Simulation summary

[transition-state theory on RPBE//r2SCAN+rVV10] mono-H-terminated Ge(111), one H per top-layer Ge, etch step (*Ge)GeH2F + H(g) → *Ge• + GeH3F(g) (H• breaking the last Ge-Ge back bond), 1.25 nm² cell (remark: r2SCAN+rVV10 missed its lab check on barriers; semilocal DFT tends to lower or remove radicals' barriers): log10 of the rate of crossing the barrier in s⁻¹ (from the gas at 1 Torr, per free site, 25 °C) = 2.1, log10 of the rate of crossing the barrier in s⁻¹ (from the gas at 1 Torr, per free site, 250 °C) = 3.4, log10 of the rate of crossing the barrier in s⁻¹ (from the gas at 1 Torr, per free site, 600 °C) = 4.2